According to ωB97M-V//ωB97X-D3(BJ), the gas-phase reaction Hf(CH3)2Cp2 + cyclo[OSiH2OSiH2OSiH2OSiH2] → Hf(OSiH2OSiH2OSiH2OSiH2(cyclo[CHCHCHCHCH]))(CH3)2Cp (second reactant: a molecular model of a siloxane ring of four Si; surface modeled: silica) (remark: another of the model's groups binds in the highest saddle, which may lie too low) has a transmission coefficient κ (Eckart tunneling, highest TS, 100 °C) of 1, a transmission coefficient κ (Eckart tunneling, highest TS, 200 °C) of 1, a transmission coefficient κ (Eckart tunneling, highest TS, 300 °C) of 1 and a transmission coefficient κ (Eckart tunneling, highest TS, 400 °C) of 1.

According to ωB97M-V//ωB97X-D3(BJ), gas-phase abstraction from Ga(C2H5)3 by atomic oxygen to form Ga(C2H4)(C2H5)2 and OH has a transmission coefficient κ (Eckart tunneling, highest TS, 100 °C) of 1, a transmission coefficient κ (Eckart tunneling, highest TS, 200 °C) of 1, a transmission coefficient κ (Eckart tunneling, highest TS, 300 °C) of 1 and a transmission coefficient κ (Eckart tunneling, highest TS, 400 °C) of 1.

At the ωB97M-V//ωB97X-D3(BJ) level, the gas-phase ligand-exchange reaction MoH(O)2F + SiH4 → MoH2(O)2 + SiH3F shows a transmission coefficient κ (Eckart tunneling, highest TS, 100 °C) of 1.1, a transmission coefficient κ (Eckart tunneling, highest TS, 200 °C) of 1, a transmission coefficient κ (Eckart tunneling, highest TS, 300 °C) of 1 and a transmission coefficient κ (Eckart tunneling, highest TS, 400 °C) of 1.

At the ωB97M-V//ωB97X-D3(BJ) level, the reaction of HfI4 with Si2Cl6 to form Hf(SiCl3)I3 and SiCl3I in the gas phase shows a transmission coefficient κ (Eckart tunneling, highest TS, 100 °C) of 1, a transmission coefficient κ (Eckart tunneling, highest TS, 200 °C) of 1, a transmission coefficient κ (Eckart tunneling, highest TS, 300 °C) of 1 and a transmission coefficient κ (Eckart tunneling, highest TS, 400 °C) of 1.

At the ωB97M-V//ωB97X-D3(BJ) level, the gas-phase protolysis ScCp2Cl + HCl → ScCpCl2 + CpH shows a transmission coefficient κ (Eckart tunneling, highest TS, 100 °C) of 2, a transmission coefficient κ (Eckart tunneling, highest TS, 200 °C) of 1.6, a transmission coefficient κ (Eckart tunneling, highest TS, 300 °C) of 1.4 and a transmission coefficient κ (Eckart tunneling, highest TS, 400 °C) of 1.3.

At the ωB97M-V//ωB97X-D3(BJ) level, gas-phase WOCl4 + CH3CH(CH3)OH ⟶ WO(CH3CH(CH3)O)Cl3 + HCl shows a transmission coefficient κ (Eckart tunneling, highest TS, 100 °C) of 1, a transmission coefficient κ (Eckart tunneling, highest TS, 200 °C) of 1, a transmission coefficient κ (Eckart tunneling, highest TS, 300 °C) of 1 and a transmission coefficient κ (Eckart tunneling, highest TS, 400 °C) of 1.

According to ωB97M-V//ωB97X-D3(BJ), the gas-phase reaction HfCp2Cl2 + Si(NH2)4 → Hf(NH2)Cp2Cl + SiCl(NH2)3 (second reactant: a molecular model of an amino group; surface modeled: silicon nitride) has a transmission coefficient κ (Eckart tunneling, highest TS, 100 °C) of 1, a transmission coefficient κ (Eckart tunneling, highest TS, 200 °C) of 1, a transmission coefficient κ (Eckart tunneling, highest TS, 300 °C) of 1 and a transmission coefficient κ (Eckart tunneling, highest TS, 400 °C) of 1.

At the ωB97M-V//ωB97X-D3(BJ) level, the homogeneous gas reaction SnCl2 + CH3 → SnCl + CH3Cl (abstraction route) shows a transmission coefficient κ (Eckart tunneling, highest TS, 100 °C) of 1.5, a transmission coefficient κ (Eckart tunneling, highest TS, 200 °C) of 1.3, a transmission coefficient κ (Eckart tunneling, highest TS, 300 °C) of 1.2 and a transmission coefficient κ (Eckart tunneling, highest TS, 400 °C) of 1.1.

According to ωB97M-V//ωB97X-D3(BJ), the homogeneous gas-phase protolytic reaction between SnCl4 and CH3CH2OH producing Sn(CH3CH2O)Cl3 and HCl has a transmission coefficient κ (Eckart tunneling, highest TS, 100 °C) of 1, a transmission coefficient κ (Eckart tunneling, highest TS, 200 °C) of 1, a transmission coefficient κ (Eckart tunneling, highest TS, 300 °C) of 1 and a transmission coefficient κ (Eckart tunneling, highest TS, 400 °C) of 1.

At the ωB97M-V//ωB97X-D3(BJ) level, the gas-phase ligand exchange Sc(Me-amd)Cp2 + Si2H6 → ScHCp2 + CH3NC(CH3)N(CH3)SiH2SiH3 (Me-amd: N,N'-dimethylacetamidinate) shows a transmission coefficient κ (Eckart tunneling, highest TS, 100 °C) of 1, a transmission coefficient κ (Eckart tunneling, highest TS, 200 °C) of 1, a transmission coefficient κ (Eckart tunneling, highest TS, 300 °C) of 1 and a transmission coefficient κ (Eckart tunneling, highest TS, 400 °C) of 1.

According to ωB97M-V//ωB97X-D3(BJ), the gas-phase abstraction Ti(N(CH3)2)2Cl2 + O → Ti(CH3NCH2)(N(CH3)2)Cl2 + OH has a transmission coefficient κ (Eckart tunneling, highest TS, 100 °C) of 1, a transmission coefficient κ (Eckart tunneling, highest TS, 200 °C) of 1, a transmission coefficient κ (Eckart tunneling, highest TS, 300 °C) of 1 and a transmission coefficient κ (Eckart tunneling, highest TS, 400 °C) of 1.

According to ωB97M-V//ωB97X-D3(BJ), the gas-phase protolysis Rh(EtCp)(chd) + HBr → Rh(chd)Br + EtCpH (EtCpH: 1-ethylcyclopentadiene, chd: 1,3-cyclohexadiene) has a transmission coefficient κ (Eckart tunneling, highest TS, 100 °C) of 1, a transmission coefficient κ (Eckart tunneling, highest TS, 200 °C) of 1, a transmission coefficient κ (Eckart tunneling, highest TS, 300 °C) of 1 and a transmission coefficient κ (Eckart tunneling, highest TS, 400 °C) of 1.

According to ωB97M-V//ωB97X-D3(BJ), the gas-phase addition Ta((CH3)3CN)(N(CH3)2)3 + SiH2Cl2 → Ta(SiH2ClNC(CH3)3)(N(CH3)2)3Cl has a transmission coefficient κ (Eckart tunneling, highest TS, 100 °C) of 1, a transmission coefficient κ (Eckart tunneling, highest TS, 200 °C) of 1, a transmission coefficient κ (Eckart tunneling, highest TS, 300 °C) of 1 and a transmission coefficient κ (Eckart tunneling, highest TS, 400 °C) of 1.

According to ωB97M-V//ωB97X-D3(BJ), the vapor-phase oxidative addition of H2S at the metal center of Ru(dmbd)(CO)2 leading to RuH(dmbd)(SH)(CO)2 (dmbd: 2,3-dimethylbutadiene) has a transmission coefficient κ (Eckart tunneling, highest TS, 100 °C) of 1, a transmission coefficient κ (Eckart tunneling, highest TS, 200 °C) of 1, a transmission coefficient κ (Eckart tunneling, highest TS, 300 °C) of 1 and a transmission coefficient κ (Eckart tunneling, highest TS, 400 °C) of 1.

At the ωB97M-V//ωB97X-D3(BJ) level, the gas-phase ligand-exchange reaction GeCl3CH3 + Al(CH3)3 → GeCl2(CH3)2 + Al(CH3)2Cl shows a transmission coefficient κ (Eckart tunneling, highest TS, 100 °C) of 1, a transmission coefficient κ (Eckart tunneling, highest TS, 200 °C) of 1, a transmission coefficient κ (Eckart tunneling, highest TS, 300 °C) of 1 and a transmission coefficient κ (Eckart tunneling, highest TS, 400 °C) of 1.

At the ωB97M-V//ωB97X-D3(BJ) level, Pt(acac)2 + CH3 → Pt(CH3C(O)CHC(CH2)O)(acac) + CH4 in the gas phase (acac: acetylacetonate) shows a transmission coefficient κ (Eckart tunneling, highest TS, 100 °C) of 7.4, a transmission coefficient κ (Eckart tunneling, highest TS, 200 °C) of 3.2, a transmission coefficient κ (Eckart tunneling, highest TS, 300 °C) of 2.2 and a transmission coefficient κ (Eckart tunneling, highest TS, 400 °C) of 1.8.

At the ωB97M-V//ωB97X-D3(BJ) level, the gas-phase protolysis Ru(MeCp)2 + HCOOH → Ru(HCOO)(MeCp) + MeCpH (MeCpH: 1-methylcyclopentadiene) shows a transmission coefficient κ (Eckart tunneling, highest TS, 100 °C) of 1, a transmission coefficient κ (Eckart tunneling, highest TS, 200 °C) of 1, a transmission coefficient κ (Eckart tunneling, highest TS, 300 °C) of 1 and a transmission coefficient κ (Eckart tunneling, highest TS, 400 °C) of 1.

At the ωB97M-V//ωB97X-D3(BJ) level, the gas-phase ligand exchange SiH(CH3)3 + GeH4 → SiH2(CH3)2 + GeH3CH3 shows a transmission coefficient κ (Eckart tunneling, highest TS, 100 °C) of 1.2, a transmission coefficient κ (Eckart tunneling, highest TS, 200 °C) of 1.1, a transmission coefficient κ (Eckart tunneling, highest TS, 300 °C) of 1.1 and a transmission coefficient κ (Eckart tunneling, highest TS, 400 °C) of 1.1.

At the ωB97M-V//ωB97X-D3(BJ) level, the gas-phase insertion TaH3Cp2 + GeH2 → TaH2(GeH3)Cp2 shows a transmission coefficient κ (Eckart tunneling, highest TS, 100 °C) of 1, a transmission coefficient κ (Eckart tunneling, highest TS, 200 °C) of 1, a transmission coefficient κ (Eckart tunneling, highest TS, 300 °C) of 1 and a transmission coefficient κ (Eckart tunneling, highest TS, 400 °C) of 1.

At the ωB97M-V//ωB97X-D3(BJ) level, the homogeneous gas-phase protolytic reaction between SiCl4 and PH3 producing PH2SiCl3 and HCl shows a transmission coefficient κ (Eckart tunneling, highest TS, 100 °C) of 1.9, a transmission coefficient κ (Eckart tunneling, highest TS, 200 °C) of 1.4, a transmission coefficient κ (Eckart tunneling, highest TS, 300 °C) of 1.3 and a transmission coefficient κ (Eckart tunneling, highest TS, 400 °C) of 1.2.

According to ωB97M-V//ωB97X-D3(BJ), the gas-phase ligand-exchange reaction MoO2I2 + SiCl4 → MoO2ClI + SiCl3I has a transmission coefficient κ (Eckart tunneling, highest TS, 100 °C) of 1, a transmission coefficient κ (Eckart tunneling, highest TS, 200 °C) of 1, a transmission coefficient κ (Eckart tunneling, highest TS, 300 °C) of 1 and a transmission coefficient κ (Eckart tunneling, highest TS, 400 °C) of 1.

According to ωB97M-V//ωB97X-D3(BJ), the reaction of MoBr4 with Si2Cl6 to form Mo(SiCl3)Br3 and SiBrCl3 in the gas phase has a transmission coefficient κ (Eckart tunneling, highest TS, 100 °C) of 1, a transmission coefficient κ (Eckart tunneling, highest TS, 200 °C) of 1, a transmission coefficient κ (Eckart tunneling, highest TS, 300 °C) of 1 and a transmission coefficient κ (Eckart tunneling, highest TS, 400 °C) of 1.

According to ωB97M-V//ωB97X-D3(BJ), the gas-phase protolysis InHCl2 + H2 → InH2Cl + HCl has a transmission coefficient κ (Eckart tunneling, highest TS, 100 °C) of 2.4, a transmission coefficient κ (Eckart tunneling, highest TS, 200 °C) of 1.7, a transmission coefficient κ (Eckart tunneling, highest TS, 300 °C) of 1.4 and a transmission coefficient κ (Eckart tunneling, highest TS, 400 °C) of 1.3.

At the ωB97M-V//ωB97X-D3(BJ) level, the gas-phase ligand-exchange reaction RuF5 + SiH(CH3)3 → RuHF4 + SiF(CH3)3 shows a transmission coefficient κ (Eckart tunneling, highest TS, 100 °C) of 1, a transmission coefficient κ (Eckart tunneling, highest TS, 200 °C) of 1, a transmission coefficient κ (Eckart tunneling, highest TS, 300 °C) of 1 and a transmission coefficient κ (Eckart tunneling, highest TS, 400 °C) of 1.

At the ωB97M-V//ωB97X-D3(BJ) level, the gas-phase ligand-exchange reaction Ti(CH3)Cl3 + SiH2I2 → Ti(CH3)Cl2I + SiH2ClI shows a transmission coefficient κ (Eckart tunneling, highest TS, 100 °C) of 1, a transmission coefficient κ (Eckart tunneling, highest TS, 200 °C) of 1, a transmission coefficient κ (Eckart tunneling, highest TS, 300 °C) of 1 and a transmission coefficient κ (Eckart tunneling, highest TS, 400 °C) of 1.

At the ωB97M-V//ωB97X-D3(BJ) level, the gas-phase abstraction Sc(Me-amd)Cp2 + H → Sc(CH3NC(CH3)NCH2)Cp2 + H2 (Me-amd: N,N'-dimethylacetamidinate) shows a transmission coefficient κ (Eckart tunneling, highest TS, 100 °C) of 2, a transmission coefficient κ (Eckart tunneling, highest TS, 200 °C) of 1.5, a transmission coefficient κ (Eckart tunneling, highest TS, 300 °C) of 1.3 and a transmission coefficient κ (Eckart tunneling, highest TS, 400 °C) of 1.2.

At the ωB97M-V//ωB97X-D3(BJ) level, the homogeneous gas-phase protolytic reaction between Ta(OH)2Br3 and H2O producing Ta(OH)3Br2 and HBr shows a transmission coefficient κ (Eckart tunneling, highest TS, 100 °C) of 1, a transmission coefficient κ (Eckart tunneling, highest TS, 200 °C) of 1, a transmission coefficient κ (Eckart tunneling, highest TS, 300 °C) of 1 and a transmission coefficient κ (Eckart tunneling, highest TS, 400 °C) of 1.

At the ωB97M-V//ωB97X-D3(BJ) level, the gas-phase ligand-exchange reaction BBr3 + TiCl4 → BBr2Cl + TiBrCl3 shows a transmission coefficient κ (Eckart tunneling, highest TS, 100 °C) of 1, a transmission coefficient κ (Eckart tunneling, highest TS, 200 °C) of 1, a transmission coefficient κ (Eckart tunneling, highest TS, 300 °C) of 1 and a transmission coefficient κ (Eckart tunneling, highest TS, 400 °C) of 1.

According to ωB97M-V//ωB97X-D3(BJ), the gas-phase abstraction by OH from Cu(N,N'-dimethylacetamidinate), giving Cu(CH3NC(CH2)NCH3) + H2O (Me-amd: N,N'-dimethylacetamidinate) has a transmission coefficient κ (Eckart tunneling, highest TS, 100 °C) of 1, a transmission coefficient κ (Eckart tunneling, highest TS, 200 °C) of 1, a transmission coefficient κ (Eckart tunneling, highest TS, 300 °C) of 1 and a transmission coefficient κ (Eckart tunneling, highest TS, 400 °C) of 1.

At the ωB97M-V//ωB97X-D3(BJ) level, the gas-phase protolysis YCp3 + CH3OH → Y(CH3O)Cp2 + CpH shows a transmission coefficient κ (Eckart tunneling, highest TS, 100 °C) of 1, a transmission coefficient κ (Eckart tunneling, highest TS, 200 °C) of 1, a transmission coefficient κ (Eckart tunneling, highest TS, 300 °C) of 1 and a transmission coefficient κ (Eckart tunneling, highest TS, 400 °C) of 1.

At the ωB97M-V//ωB97X-D3(BJ) level, the homogeneous gas-phase protolytic reaction between TiBr2I2 and HI producing TiBrI3 and HBr shows a transmission coefficient κ (Eckart tunneling, highest TS, 100 °C) of 1.2, a transmission coefficient κ (Eckart tunneling, highest TS, 200 °C) of 1.1, a transmission coefficient κ (Eckart tunneling, highest TS, 300 °C) of 1.1 and a transmission coefficient κ (Eckart tunneling, highest TS, 400 °C) of 1.1.

According to ωB97M-V//ωB97X-D3(BJ), the gas-phase abstraction Ni(tmeda)Cl2 + F → Ni(CH3N(CH2)CH2CH2N(CH3)CH3)Cl2 + HF (tmeda: tetramethylethylenediamine) (remark: spin-contaminated) has a transmission coefficient κ (Eckart tunneling, highest TS, 100 °C) of 1, a transmission coefficient κ (Eckart tunneling, highest TS, 200 °C) of 1, a transmission coefficient κ (Eckart tunneling, highest TS, 300 °C) of 1 and a transmission coefficient κ (Eckart tunneling, highest TS, 400 °C) of 1.